Within r²SCAN+rVV10, a (111̄)-oriented surface of Cd₂Sn₂SbP₃ (C2) is found to have a surface energy of 0.72 J/m2. Within r2SCAN, Gd₂O₂(SeO₄) (I4̄2m) is found to have a magnetic moment of 0.00 μB/atom.